Simulation summary

H–I bond scission in adsorbed HI to give adatoms on fluorine-precovered Rh(111) (11.9 F atoms/nm²), slab area 1.01 × 10⁻¹⁴ cm² per cell by RPBE//rev-vdW-DF2 (remark: any barrier to entering the layer is left out; no saddle, as the path falls straight to the products) -> energy of the proposed path's top relative to the gas-phase reactant 0.65 eV
reaction Ru(cymene)(chd)* → Ru(cyclo[CH2CHCHCHCHCH])(cymene)* + H* on Ru(10-15) precovered with 11.8 H per nm², 1.69 nm² cell, chd: 1,3-cyclohexadiene, cymene: p-cymene by optB88-vdW//rev-vdW-DF2 (remark: the same calculation in rev-vdW-DF2 missed its lab check on clean surfaces' barriers; no saddle, as the path falls straight to the products) -> energy of the proposed path's top relative to the gas-phase reactant -3.01 eV